* amorphous indium-gallium oxide (2:1 In:Ga), In atom (bonded to 5 O; to 6 O without the defect; 2.57 Å from the defect) at an O vacancy holding two H (charge +2; as one H on metal and a hydroxyl; the missing O was bonded to 2 In and 2 Ga; nearest metals Ga at 1.8 Å, Ga at 1.9 Å, In at 2.7 Å, In at 3.2 Å and Ga at 3.5 Å): r²SCAN (remark: not checked against measurements; a learned potential made the glass; includes a lasting rearrangement of the glass; without the cell's charged background, about 0.2 eV higher per unit of positive charge; with the core hole its sign may differ) In 1s binding energy shift in the initial-state approximation, relative to the In mean in the pristine film 0.27 eV, In 1s binding energy shift in the initial-state approximation, relative to the same atom without the defect 0.23 eV